First-principles data

HSE06 run on silicon carbodiimide nitride (space group No. 41), arsenic atom occupying a silicon lattice site (remark: this charge state isn't settled) finished: minimum As–N interatomic distance in charge state +1 = 1.74 Å, Δr(As) from the lattice site, q = +1 = 0.04 Å, minimum As–N interatomic distance in charge state -1 = 1.91 Å, Δr(As) from the lattice site, q = -1 = 0.40 Å, minimum As–N interatomic distance in charge state -3 = 1.91 Å, Δr(As) from the lattice site, q = -3 = 1.08 Å
r2SCAN run on amorphous InGaZnO4 of low density (5.53 g/cm³), O atom (bonded to 1 In, 1 Ga and 1 Zn; 3.73 Å from the defect) at interstitial H (charge +1; as a hydroxyl; nearest metals Zn at 2.3 Å, Ga at 2.5 Å, In at 2.6 Å, Zn at 2.8 Å and In at 2.9 Å) (remark: not checked against measurements; a learned potential made the glass; without the cell's charged background, about 0.2 eV higher per unit of positive charge; with the core hole its sign may differ) finished: initial-state chemical shift of the O 1s binding energy from its mean in the defect-free film = -0.19 eV, initial-state ΔBE(O 1s) vs. the same atom without the defect = 0.05 eV